According to PBEsol on r2SCAN+rVV10 geometries, rutile TiO2 with 4 interstitial H and 1 Ti vacancy in 16 formula units (lowest arrangement found, stress-free, space group P1, the ideal rutile cell's axes a ≤ b) (remark: not checked against measurements; the rutile cell can't hold a distortion that may lower it) has an average a-axis dynamical effective charge of titanium of 6.01 e, a site-averaged b-axis Born effective charge of titanium of 6.01 e, a mean Z*cc(Ti) of 7.19 e, an average a-axis dynamical effective charge of oxygen of -2.90 e, a site-averaged b-axis Born effective charge of oxygen of -2.90 e and a mean Z*cc(O) of -3.46 e.
At the PBEsol on r2SCAN+rVV10 geometries level, anatase-phase TiO2 with tungsten substituting for 2 of the titanium atoms and 1 titanium vacancy in 16 formula units (most stable of the configurations tested, unstressed, C2 space group, axes in the ideal anatase setting with a ≤ b) (remark: not checked against measurements) shows an average a-axis dynamical effective charge of titanium of 6.35 e, a site-averaged b-axis Born effective charge of titanium of 6.35 e, a mean Z*cc(Ti) of 5.60 e, an average a-axis dynamical effective charge of tungsten of 7.82 e, a site-averaged b-axis Born effective charge of tungsten of 7.82 e and a mean Z*cc(W) of 6.16 e.